Calculated properties

We ran LAK on r²SCAN geometries on an In atom (bonded to 4 O; 3.36 Å from the defect) at an O vacancy holding one H (charge +1; as H on metal; the missing O was bonded to 2 In and 2 Zn; nearest metals Zn at 1.7 Å, Zn at 1.8 Å, In at 2.5 Å, In at 2.7 Å and Zn at 3.6 Å) in In-Ga-Zn oxide (amorphous, 3:1:1 metal atomic ratio) (remark: such values missed their lab check, which had only other elements; a learned potential made the glass) and found that its quadrupole coupling constant C_Q of ¹¹⁵In is -135 MHz.
When the reaction CH3OH* → CH3O* + H* on Rh(111) precovered with 11.9 F per nm² (1.01 nm² cell) is calculated with RPBE//rev-vdW-DF2 (remark: not checked against measurements), the reaction energy with each species adsorbed separately is 1.65 eV.
When diffusion of interstitial Cl in Nb4N3 (#139) (chlorine substitutes for and ejects a lattice nitrogen atom during migration, along [001], where diffusion is fastest) is calculated with RPBE + harmonic transition-state theory on rescaled r²SCAN geometries and vibrations (remark: not checked against measurements; the small cell strains the saddle, raising its energy; a lower path may have been missed; most of the impurity would be trapped at vacancies, so a measured diffusivity would be lower), the log10 diffusivity (m²/s, T = 100 °C) is -55.2, the log10 diffusivity (m²/s, T = 400 °C) is -33.1, the log10 diffusivity (m²/s, T = 800 °C) is -22.8, the apparent activation energy of the diffusion coefficient at 400 °C is 3.68 eV and the log₁₀[D₀/(m² s⁻¹)] at 400 °C is -5.5.
We ran DD-r²SCAN on the F–vacancy complex (F_{i}–V_{Ga}) in wurtzite gallium(III) nitride (net spin moment: 2 μB for charge 0, 1 μB for charge -1) (remark: the same atoms are lower as another defect; the spin is unsure) and found that its ε(0/−) − Ev is 1.88 eV and its Ec − ε(0/−) is 1.81 eV.
When interstitial H near the interface of pseudomorphic Al0.25Ga0.75As on GaAs(001) (0.1 Å into the GaAs from interface 1, bonded to 1 As + 1 Ga at charge +1, bonded to 1 Ga at charge -1) is calculated with DFT-r2SCAN (remark: one site in one model; a metastable level in HSE06; the same calculation in HSE06 missed its lab check), the ε(0/-1) − E_VBM, GaAs is 0.24 eV.
We ran CCSD(T)//ωB97X-D3(BJ) on the gas-phase reaction SiHCl2I + HI → SiCl2I2 + H2 and found that its H(products) − H(reactants) at 298 K is -57.0 kJ mol⁻¹.
When diffusion of the pair of substitutional W and a vacancy on Al sites along the (112)[1-10] symmetric tilt grain boundary in θ-CuAl2 is calculated with DFT-PBEsol (remark: not checked against measurements; the defect's lowest form includes an antisite, and might come apart; a path might leave an antisite behind; may depend on the cell's width; a lower path may exist), the [1-10] migration barrier is 2.34 eV, the [11-1] migration barrier is 2.34 eV, the minimum migration barrier over directions, relative to the bulk value is 1.16 eV and the migration barrier in the easiest direction minus the bulk's, plus the segregation energy is -0.25 eV.
We ran rev-vdW-DF2 on the reaction Ir(MeCp)(chd)(g) + 9/2 CH3OH(g) → Ir(s) + 6 C2H4(g) + 9/2 HCHO(g) (chd: 1,3-cyclohexadiene) (remark: this method missed its lab check, putting depositions too far uphill) and found that its electronic energy of reaction is 5.79 eV, its ΔG_rxn (200 °C, each gas at 1 bar) is 1.08 eV, its ΔG_rxn (300 °C, each gas at 1 bar) is 0.25 eV and its ΔG_rxn (400 °C, each gas at 1 bar) is -0.57 eV.
We ran r²SCAN on HSE06 geometries on the N–F complex (N_{O}–F_{O}) in hafnium zirconate (#7) (polar orthorhombic phase, Hf and Zr in alternate (001) planes, charge +1, spin 1/2, on the O site with 1 Hf and 2 Zr at a mean 2.11 Å and the O site with 2 Hf and 1 Zr at a mean 2.11 Å, about C1 symmetry, nucleus: Zr with 6 O at 2.03 to 2.30 Å and 1 N at 2.22 Å, 2.22 Å from the atom with the most spin) (remark: this charge is never the stable one) and found that its local spin population from Voronoi analysis is -0.008 electrons.
When an In atom (bonded to 5 O; 3.61 Å from the defect) at interstitial H (charge -1; as H on metal; nearest metals Ga at 1.7 Å, In at 1.9 Å, Zn at 2.8 Å, Zn at 2.9 Å and Zn at 3.2 Å) in In-Ga-Zn oxide (amorphous, 1:1:2 metal atomic ratio) is calculated with HSE06 on r²SCAN geometries (remark: such values missed their lab check, which had only other elements; a learned potential made the glass; usually not the lowest form at this charge), the quadrupole coupling constant C_Q of ¹¹⁵In is -244 MHz.
When diffusion of interstitial Zn in theta-aluminium oxide (path: the lowest for long-range travel along one line, charge 0) is calculated with DFT-r2SCAN (remark: a rival form or path lies close; not checked against measurements), the migration volume ΔVm = ∂Em/∂P is 4.6 Å³, the strain derivative of the migration barrier for biaxial strain in the (001) plane (tensile positive) is -67 meV/% and the dE_m/dε (uniaxial stress ∥ [100], tensile ε > 0) is -39 meV/%.
When heavily doped BAs (F-43m) with 1.56% substitution of As by Ge ([Ge] = 5.7×10²⁰ cm⁻³) (neutral dopants in a periodic supercell, undoped r2SCAN lattice parameters, without SOC) is calculated with HSE06 on r²SCAN geometries (remark: this method missed its lab check), the m*h,opt is 0.339 mₑ and the unscreened plasma frequency is 1.52 eV.
We ran r²SCAN ΔSCF on HSE06 geometries on an O atom (bonded to 3 Hf at 2.03 to 2.28 Å; 2.4 Å from the defect's centre; 2.8 Å into the amorphous HfO2 from the interface) at an O vacancy (charge 0; 2.7 Å into the amorphous HfO2 from the interface) in a stack of HfO2 on Si(001) (remark: atoms' shifts narrowly missed their lab check; one small model of the interface) and found that its oxygen 1s binding energy minus its average over the interior of the amorphous HfO2 lacking the defect is -0.50 eV.
When a Cl atom (bonded to As of the surface) of reacted ClF3 (split into Cl (on As), F (on As) and 2 × F (on Ga)) on clean GaAs(110) slab (adsorbed at a surface density of 0.74 × 10¹⁴ per cm²) is calculated with PBEsol ΔSCF on r²SCAN+rVV10 geometries (remark: its lab check passed, but had no case like this; other products may be lower), the BE(Cl 2p3/2) relative to E_vac of the surface prior to adsorption (single-line experimental calibration) is 203.58 eV.
We ran r²SCAN on r²SCAN+rVV10 geometries on the reaction Si-Si + CH3OH → Si-OCH3 + H-Si of one molecule with one Si-Si bond in hydrogenated amorphous silicon, with 10% H (modelled as H12Si108) (at one 2.36 Å bond picked as typical, with the attacked Si bonded to 4 Si, and the leaving Si to 4 Si at angles of 88°, 102° and 111° to the bond) (remark: barely checked against measurements; a learned potential made the glass; probably about 0.2 eV too low, to judge by coupled cluster on molecules; the highest of 3 saddles) and found that its E_act with respect to the molecule's most favorable state next to the bond is 3.02 eV.
When AlAs (F-43m) with 6.25% of the As atoms replaced by C (1.4×10²¹ cm⁻³) (neutral dopants in a periodic supercell, undoped r2SCAN lattice parameters, without SOC) is calculated with LAK on r²SCAN geometries (remark: not checked against measurements), the energy shift on doping of the lowest component of the split conduction band minimum is 0.011 eV, the lowest-sublevel spectral weight of the split conduction band minimum (CBM) is 66 %, the change in energy on doping of the second-lowest level arising from the conduction band edge splitting is 0.145 eV and the spectral weight of the second-lowest level of the split conduction band edge is 27 %.